| crystal | symmetry | case | functional | remark | result |
|---|---|---|---|---|---|
| porous organosilica glass (SiCOH) with Me/Si = 2/3 (simulation cell: Si₂₇C₁₈O₄₅H₅₄) | - | reaction Si-O + NH3 → Si-NH2 + H-O of one molecule with one Si-O bond, at one 1.63 Å bond picked as typical, with the attacked Si bonded to 4 O, and the leaving O to 2 Si at an angle of 137° to the bond, in the product | r2SCAN+rVV10 | the glass is a bond-switching model | Bader charge on the attacked Si atom 3.23 e; Bader charge q(O) of the leaving atom -1.52 e; partial charge (Bader) on the molecule's N -1.60 e; AIM charge on the hydrogen atom being transferred 0.66 e |
| wurtzite AlN | - | Li interstitial, charge +1 | r2SCAN meta-GGA | - | Li–N distance (4th to 6th nearest N atoms) 2.43 angstrom; Li–N stretching force constant for the 4th to 6th nearest N atoms -1.3 eV/Å² |
| dissociative electron capture by gaseous V(NH₂)₂ to form the V(NH₂)⁻ anion and neutral NH₂ | - | - | ωB97M-V//ωB97X-D3(BJ) | not checked against measurements | minimum energy thermochemically required for the reaction at 0 K 3.12 eV |
| Mo | No. 229 | [11̄1]-oriented step edge on the (110) face, unreconstructed, one layer high, from the vicinal (4 3 -1) surface with terraces 8.9 Å wide | LDA on rescaled PBEsol geometries | the same calculation in r2SCAN+rVV10 missed its lab check | step energy per repeat unit along the edge 453 meV; step formation energy β per unit length 168.0 meV/Å |
| a-In–Ga–Zn–O with cation ratio In:Ga:Zn = 4:1:1 | - | O atom (bonded to 3 In at 2.04 to 2.17 Å), defect-free, quenched sample 3 | r2SCAN with semicore states | such values missed their lab check; a learned potential made the glass; the sign means little, as η is near 1 | ¹⁷O quadrupolar coupling constant C_Q -4.12 MHz |
| a-Si₃N₄ with 4.3 NH₂/nm² and 4.3 NH/nm² | - | reaction N-H* + HfCpCl3 → N-Hf(C5H5)Cl2* + HCl (HfCpCl3 = trichloro(cyclopentadienyl)hafnium) at a full inhibitor layer of acetylacetone (enol) (bound by Hacac + NH2* → C5H7O2* + NH3; 3.4 per nm²), less one molecule per cell,, 1.16 nm² cell, gas at 10 Pa | transition-state theory on ωB97M-V//r2SCAN+rVV10 | not checked against measurements; from a constrained structure, not a true saddle; its edge-sharing tetrahedra may be unusually reactive; one patch of a glass that a learned potential made; the separated products may be too high; the slab has a lower form; with estimated vibrations | common logarithm of the net per-site reaction rate in s⁻¹ at 150 °C, competition from other reactions ignored -16.4; common logarithm of the net per-site reaction rate in s⁻¹ at 250 °C, competition from other reactions ignored -14.0; common logarithm of the net per-site reaction rate in s⁻¹ at 350 °C, competition from other reactions ignored -12.4 |
| CuAu-I ordered In₀.₅Ga₀.₅As | No. 115 | Cu on the Ga site, an ordered alloy, in its lowest form at each charge | HSE06 hybrid DFT | not checked against measurements | double acceptor level (-/2-) above E_v 0.47 eV; rate of change with pressure of E_T − E_V for the (-1/-2) level 9 meV/GPa; pressure coefficient of the energy separation from the (-1/-2) level up to the CBM 94 meV/GPa |
| bare Cu(100) surface | - | ordered monolayer of the carboxylic acid C13H26O2 (R-COOH → RCOO* + ½ H2, R = dodecyl), 5.26 molecules per nm², 2 per cell | rev-vdW-DF2 | - | number of gauche defects in the tails 0 per cell; mean number of adsorbate–substrate bonds 2 per molecule; mean bond length between adsorbate O and surface Cu 1.96 angstrom |
| hydroxylated β-Ga2O3(010), with 5.8 terminal OH and 5.8 bridging OH per nm² | - | reaction O-GaEt2* + H2O → O-GaEt(OH)* + C2H6 (co-reactant's ligand exchange; following O-H* + GaEt3 → O-GaEt2* + C2H6; the grafted Ga is bonded to one O and one OH of the surface), 1.37 nm² cell | r2SCAN+rVV10 | - | d(H–C) at the TS (bond formed) 1.40 angstrom; d(Ga–O) at the TS (bond formed) 2.90 angstrom; d(O–H) at the TS (bond cleaved) 1.27 angstrom; d(Ga–C) at the TS (bond cleaved) 2.18 angstrom; minimum possible magnitude of the imaginary frequency at the saddle point 1102 cm-1 |
| gas-phase reaction NbCl5 + HF → NbFCl4 + HCl | - | - | ωB97M-V//PBE0-D3(BJ) | not checked against measurements | ΔH_298K for the reaction -31.8 kJ/mol; Gibbs free energy of reaction at 298 K and 1 bar -35 kJ/mol; Gibbs free energy of reaction at 500 K and 1 bar -37 kJ/mol; Gibbs free energy of reaction at 700 K and 1 bar -39 kJ/mol |
| zinc blende Ge₀.₅Si₀.₅ | - | Fe on the Si site | HSE06 hybrid DFT | less sure for a partly filled d or f shell; this method missed its lab check | acceptor level (0/-) above E_v 0.50 eV; acceptor level (0/-) below E_c 0.60 eV |
| bare TiN(100) | - | C atom (in C4H12NSi; bonded to 3 H and Si; one of 2 alike) of the adsorbed product of the step SiMe2(NMe2)2 → SiMe2(NMe2)* + NMe2*, coverage 0.86 per nm² | r2SCAN ΔSCF on r2SCAN+rVV10 geometries | not checked against measurements; the product may have lower forms | initial-state part of the C 1s shift (relative to C bonded to 3 H and Si in gaseous SiMe2(NMe2)2, after adding the adsorbate-free surface's work function) -0.37 eV |